First-principles data

LAK on r2SCAN geometries run on a-Ga-Zn-O (cation ratio Ga:Zn = 5:1), O atom (bonded to 3 Ga; 3.84 Å from the defect) at an O vacancy (charge 0; the missing O was bonded to 1 Ga and 2 Zn; nearest metals Ga at 1.5 Å, Zn at 1.6 Å, Zn at 2.5 Å, Ga at 3.2 Å and Ga at 3.5 Å) (remark: such values missed their lab check; a learned potential made the glass) finished: oxygen-17 quadrupolar coupling C_Q = 3.74 MHz
LAK on r2SCAN geometries run on a-In–Ga–Zn–O with cation ratio In:Ga:Zn = 5:1:6, O atom (bonded to 1 Ga and 2 Zn; 3.63 Å from the defect) at interstitial H (charge -1; as a hydroxyl; nearest metals Zn at 2.4 Å, Zn at 2.4 Å, In at 2.6 Å, In at 2.7 Å and Ga at 3.1 Å) (remark: such values missed their lab check; a learned potential made the glass; it may ionize in a larger cell; metals trap two of the electrons, and in HSE06 such forms are almost never as stable as charge +1) finished: oxygen-17 quadrupolar coupling C_Q = 4.06 MHz